Formula, Space group, Case, Functional, Remark, Result, expt.
cristobalite-type boron phosphate, -, ε_biax = +1% in the (100) plane, GLLB-SC, -, calculated E_g (direct) 11.93 eV, -
HfSiC2, R3m, -, PET-OMat-S (machine-learned potential), doubtful: the cell is unstable against strain in DFT, incompressibility 159 GPa, -
Ta2RuAg, I4/mmm, -, PET-OMAD-S (machine-learned potential), -, Hill shear modulus 43.36 GPa; aggregate Young's modulus Y (VRH) 121.9 GPa; second-order elastic constant C11 223.7 GPa; second-order elastic constant C12 218.1 GPa; second-order elastic constant C13 186.0 GPa; second-order elastic constant C33 333.3 GPa, -
Mo3Al, Immm, -, PET-OMat-S (machine-learned potential), -, formation energy from the elements -0.1 eV/atom, -
L10 PtZn, -, under an applied pressure of 5 GPa, GGA-PBEsol, -, second-order elastic constant C13 199.0 GPa; second-order elastic constant C33 268.3 GPa; second-order elastic constant C44 102.6 GPa; ν_VRH 0.342; polycrystalline longitudinal sound velocity 4.624 km/s; transverse sound velocity v_t of the polycrystalline aggregate 2.267 km/s, -
GaAlP2, P3m1, -, GGA-PBEsol, -, cell parameter a 3.847 Å; cell length c 6.332 Å; density 3.246 g/cm3; avg. NN distance r_NN 2.359 Å, -
lithium iodide, Fm-3m, ε_biax = -0.75% in the (001) plane, GGA-PBEsol, -, total energy per atom referenced to zero strain 0.517 meV atom⁻¹; avg. in-plane stress (+ = tension) -0.380 GPa, -
zinc oxide, F-43m, under an applied pressure of 5 GPa, GLLB-SC, -, directional harmonic mean hole mass ⟨1/m_h*⟩⁻¹ 0.627 m₀, "ZnO (wurtzite, P63mc) at ambient pressure: hole mass 0.59 m_e"